Au1 Sb2 Sn1 (space group Cmmm, no. 65), P = 0.5 GPa / PBEsol (remark: without LO-TO splitting) / top zone-centre optical mode 142 1/cm
As1 Ca1 Mg1 P1 Sr1 (space group Cmc2$_1$, no. 36), P = 1 GPa / MACE-MPA-0 (machine-learned potential) (remark: without LO-TO splitting) / top zone-centre optical mode 308 1/cm
F10 Hg1 In2 Mg1 (space group P$\bar{1}$, no. 2) / PBEsol (remark: without LO-TO splitting) / top zone-centre optical mode 566 1/cm
Al3 In1 O10 Si2 (space group Pnn2, no. 34), using the Al$_3$GaSi$_2$O$_{10}$ cell parameters / r2SCAN (remark: without LO-TO splitting) / top zone-centre optical mode 1088 1/cm
LaAuIn2Si (space group Imm2) / MACE-MPA-0 (machine-learned potential) (remark: doubtful: it relaxed to a cell whose proportions differ from the given one's by over 8%; without LO-TO splitting) / top zone-centre optical mode 275 1/cm
Co1 Ti2 (space group I4/mcm, no. 140) / PBEsol (remark: without LO-TO splitting) / top zone-centre optical mode 296 1/cm
Ag1 Li1 O4 Th1 Tl2 (space group Cm, no. 8) / PBEsol0+SOC (remark: without LO-TO splitting) / top zone-centre optical mode 669 1/cm
Ge1 N8 Sn3 Zn4 (space group P1, no. 1), P = 10 GPa / PET-OMat-S+D3(BJ) (machine-learned potential) (remark: without LO-TO splitting) / top zone-centre optical mode 733 1/cm